SmCu2Ge2 in I4/mmm, (101) surface, ending in Cu over Ge
functional: r2SCAN
WF: 4.80 eV

C15 NpRu2, (100) facet, outermost layer a half layer of Np, subsurface 2 Ru
functional: r2SCAN
WF: 3.59 eV